Computed values

Compound	Symmetry	Theory	Direct-transition absorption onset at α = 1 × 10⁴ cm⁻¹ [eV]	Theoretical onset energy in excess of the band gap Eg [eV]	Direct-transition absorption onset at α = 10 × 10⁴ cm⁻¹ [eV]	Direct absorption coefficient at 589 nm [per μm]	Ideal solar cell efficiency for a 0.5 μm thick absorber with direct absorption only [%]
triclinic C₁₂H₁₂ClCuN₅O₆	#2	r2SCAN+rVV10 shifted to the HSE06 gap	3.78	0.02	3.78	0.00	0.2
monoclinic KCeVO₅	#15	r2SCAN shifted to the HSE06 gap	4.27	0.35	4.54	0.00	0.0
trigonal Mn₂SnCl₆	#162	r2SCAN+U+rVV10 shifted to the HSE06 gap	4.08	0.01	4.20	0.00	0.0
triclinic C₁₆H₁₇ClO	#2	r2SCAN+rVV10 shifted to the HSE06 gap	4.16	0.09	4.17	0.00	0.0
BaSc2Ge3O10	P21/m	r2SCAN shifted to the HSE06 gap	5.83	0.16	6.49	0.00	0.0
monoclinic CdH₂Se₂O₈	#14	r2SCAN shifted to the HSE06 gap	5.52	0.63	6.15	0.00	0.0
trigonal RbBiNiBr₆	#149	r2SCAN+U+rVV10 shifted to the HSE06 gap	3.91	0.46	4.06	0.00	0.3
rhombohedral CsBe₂UCl₈	#148	r2SCAN+U shifted to the HSE06 gap	3.50	0.03	3.75	0.00	1.3